4H-silicon carbide, B–Cl complex (B$_\text{C}$–Cl$_\text{C}$), 4H polytype, charge +1, spin 1/2, on the hexagonal site of C and the quasi-cubic site of C, about Cs symmetry, nucleus: Si with 4 C at 1.88 to 1.91 Å and 1 Si at 2.62 Å, 2.62 Å from the atom with the most spin, mean of 2 alike by hybrid DFT (HSE06) (remark: the isotropic part lacks core polarization) -> principal ²⁹Si hyperfine value (smallest in size) -23.0 MHz, principal ²⁹Si hyperfine value (middle in size) -23.3 MHz, principal ²⁹Si hyperfine value (largest in size) -26.1 MHz
diamond cubic Si in Fd-3m, Au on Si's site next to Se on Si's site, charge +2, spin 1/2, about Cs symmetry, nucleus: Si with 4 Si at 2.35 to 2.36 Å, 3.74 Å from the atom with the most spin by hybrid DFT (HSE06) (remark: the isotropic part lacks core polarization) -> principal ²⁹Si hyperfine value (smallest in size) -6.48 MHz, principal ²⁹Si hyperfine value (middle in size) -6.68 MHz, principal ²⁹Si hyperfine value (largest in size) -16.7 MHz